Calculated properties

Formula & Symmetry & Theory & Elastic tensor component C$_{46}$ [GPa] \\
\hline
Nb$_2$MoO$_6$ & P2/c, monoclinic & r²SCAN+U & -20.0 \\